Simulation summary

1. orthorhombic TaMn2B4 (space group Immm), Ga_B center (3-fold site), 1 in 20: HSE06 electronic density of states near the Fermi level (within about 0.4 eV) 0.207 states/eV per atom, spin polarisation of the electronic states near the Fermi level 6.17 %, total magnetic moment per cell 26.54 μ_B, maximum spin magnetic moment on a single atom 2.908 μ_B
2. orthorhombic Y7Pd2Se2 (space group Imm2), neutral Va_Pd center, 33-atom cell: MVS electronic density of states near the Fermi level (within about 0.4 eV) 0.824 states/eV per atom
3. tetragonal Zr5BN4 (space group I4/m), Ta_Zr center (next to 1 B and 5 N), 1 in 15: PBEsol electronic density of states near the Fermi level (within about 0.4 eV) 0.294 states/eV per atom
4. delta-tungsten mononitride, Co_W center, 1 in 18: HSE06 electronic density of states near the Fermi level (within about 0.4 eV) 0.353 states/eV per atom
5. rhombohedral YScPd4Sn2 (space group R-3m), In_Sn center, 1 in 8: HISS electronic density of states near the Fermi level (within about 0.4 eV) 0.348 states/eV per atom
6. rocksalt scandium monoselenide (space group Fm-3m), Bi_Sc center, 1 in 16: optB88-vdW electronic density of states near the Fermi level (within about 0.4 eV) 0.699 states/eV per atom
7. monoclinic Ni4Au3In3 (space group P2/m): HSE06 electronic density of states near the Fermi level (within about 0.4 eV) 0.397 states/eV per atom
8. monoclinic La4CuO7 (space group C2/m), Hf_La center (8-fold site), 8.33% Hf: PBEsol electronic density of states near the Fermi level (within about 0.4 eV) 0.096 states/eV per atom